First-principles data

* Zr5TaC2N4 [P-6m2, #187], neutral tantalum vacancy, 48-atom cell, from the pure elements: DFT (r2SCAN) E_f 3.79 eV
* ordered In0.75Al0.25N [Pm, #6], neutral aluminum vacancy (site 1 of 2), 32-atom cell, from the pure elements: DFT (r2SCAN) E_f 8.93 eV
* Zr2Al2Si2C5 [R-3m, #166], neutral aluminum on the zirconium site, 33-atom cell, from the pure elements: DFT (r2SCAN) E_f 2.53 eV
* Ba4BiTeO [Cmcm], neutral Ba vacancy (13-fold site), 28-atom cell, from the pure elements: PET-MAD-S 1.6 (machine-learned potential) E_f 0.54 eV
* Ge3Si3C2 [Pmm2], neutral Si vacancy (site 1 of 3), 32-atom cell, from the pure elements: DFT (r2SCAN) E_f 0.52 eV
* B2AsP [P-4m2, #115], neutral boron vacancy, 32-atom cell, from the pure elements: DFT-PBEsol E_f 2.97 eV
* FrHO [Cmc21, #36], neutral oxygen self-interstitial, 36-atom cell, from the pure elements: hybrid DFT (HSE06) (remark: doubtful: it includes the strain energy of another functional's geometry) E_f 2.77 eV
* WMo3S6Te2 [P-6m2, #187], neutral sulfur vacancy (site 1 of 3), 36-atom cell, from the pure elements: MACE-MPA-0 (machine-learned potential) (remark: doubtful: it includes the strain energy of another functional's geometry) E_f 2.50 eV
* BaLaCuS2Se [Cmcm, #63], neutral barium vacancy, 36-atom cell, from the pure elements: r2SCAN+D3(BJ)-ATM E_f 6.69 eV
* NbMoCo4 [P-6m2, #187], neutral molybdenum vacancy, 36-atom cell, from the pure elements: DFT-PBEsol (remark: doubtful: the cells may be in different spin or electronic states, so their differences needn't come from the stated change) E_f 2.52 eV
* Sr2InAs2 [Cc], neutral H interstitial, 30-atom cell, from the pure elements: PET-MAD-S 1.6 (machine-learned potential) E_f -0.68 eV
* ordered AlAs0.25Sb0.75 [I-42m, #121], neutral antimony vacancy (site 2 of 3), 32-atom cell, from the pure elements: DFT-PBEsol E_f 3.27 eV
* LaNi2GeN [C2/c, #15], neutral nitrogen vacancy, 30-atom cell, from the pure elements: DFT (LDA) (remark: doubtful: it includes the strain energy of another functional's geometry) E_f 1.86 eV
* CoNiAs [Pnma, #62], neutral arsenic vacancy, 24-atom cell, from the pure elements: DFT (r2SCAN) (remark: doubtful: it includes the strain energy of another functional's geometry) E_f 2.52 eV
* PdBiS [P213, #198], neutral palladium vacancy, 24-atom cell, from the pure elements: optB88-vdW (remark: doubtful: it includes the strain energy of another functional's geometry) E_f 0.95 eV
* VAl12 [Im-3, #204], neutral aluminum self-interstitial, 52-atom cell, Al-rich: DFT-PBEsol (remark: doubtful) E_f 1.69 eV